Task: estimate the vdW-DF-cx result for Sr2Ca2MgAg (P-1) (remark: doubtful: it includes the strain energy of another functional's geometry).
Answer: alloy formation enthalpy from the C2/m parent compounds SrCaAg and SrCaMg 17.75 meV atom⁻¹